With r2SCAN+rVV10, we obtain for C6H8N2OS (P21/c) a S quadrupolar coupling constant CQ (absolute value) of 34.2 MHz and a highest ν_NQR(S) of 18.3 MHz. With r²SCAN, we obtain for Ag4SrAs2 (R-3m) an As quadrupolar coupling constant CQ (absolute value) of 15.8 MHz and a highest ν_NQR(As) of 7.88 MHz. Calculations on MnMgP2O7 (P2_1/c) with r2SCAN+U yield a Mn quadrupolar coupling constant CQ (absolute value) of 25.6 MHz and a highest ν_NQR(Mn) of 7.02 MHz. With r²SCAN, we obtain for MnZr2Ge2 (P4/mbm) a Mn quadrupolar coupling constant CQ (absolute value) of 8.99 MHz, a highest ν_NQR(Mn) of 2.70 MHz, a germanium electric field gradient (Vzz) of -7.45 ×10²¹ V/m², an EFG asymmetry parameter η at the Ge site of 0.94, a Ge quadrupolar coupling constant CQ (absolute value) of 35.3 MHz and a highest ν_NQR(Ge) of 5.44 MHz. Calculations on CoTi2O10P2 (P2_1/c) with r2SCAN+U yield a Ti quadrupolar coupling constant CQ (absolute value) of 33.3 MHz, a highest ν_NQR(Ti) of 7.00 MHz, a phosphorus electric field gradient (Vzz) of 0.69 ×10²¹ V/m² and an EFG asymmetry parameter η at the P site of 0.13. With r2SCAN+rVV10, we obtain for C16H30N2NiO10 (P-1) a Ni quadrupolar coupling constant CQ (absolute value) of 21.6 MHz and a highest ν_NQR(Ni) of 11.0 MHz. With r2SCAN+rVV10, we obtain for Sr2CN2I2 (C2/m) an I quadrupolar coupling constant CQ (absolute value) of 103 MHz and a highest ν_NQR(I) of 30.5 MHz. Calculations on C9H7NO4Zn (C2/c) with r2SCAN+rVV10 yield a Zn quadrupolar coupling constant CQ (absolute value) of 14.8 MHz and a highest ν_NQR(Zn) of 4.17 MHz. Calculations on ZnKP (P6_3/mmc) with r²SCAN yield a Zn quadrupolar coupling constant CQ (absolute value) of 42.4 MHz, a highest ν_NQR(Zn) of 12.7 MHz, a phosphorus electric field gradient (Vzz) of -1.67 ×10²¹ V/m² and an EFG asymmetry parameter η at the P site of 0.00. Calculations on VCu2KBr8 (P-1) with r2SCAN+rVV10 yield a Cu quadrupolar coupling constant CQ (absolute value) of 37.0 MHz, a highest ν_NQR(Cu) of 19.1 MHz, a vanadium electric field gradient (Vzz) of 5.28 ×10²¹ V/m², an EFG asymmetry parameter η at the V site of 0.42, a V quadrupolar coupling constant CQ (absolute value) of 6.64 MHz and a highest ν_NQR(V) of 1.40 MHz. Calculations on RuMoBaP2 (I-4m2) with r²SCAN yield a Mo quadrupolar coupling constant CQ (absolute value) of 5.34 MHz, a highest ν_NQR(Mo) of 1.60 MHz, a ruthenium electric field gradient (Vzz) of 7.44 ×10²¹ V/m², an EFG asymmetry parameter η at the Ru site of 0.00, a Ru quadrupolar coupling constant CQ (absolute value) of 82.8 MHz and a highest ν_NQR(Ru) of 24.8 MHz. Calculations on TiMn3Cu2S8 (R-3m) with r²SCAN yield a Mn quadrupolar coupling constant CQ (absolute value) of 13.7 MHz, a highest ν_NQR(Mn) of 3.96 MHz and a titanium electric field gradient (Vzz) of 0.02 ×10²¹ V/m².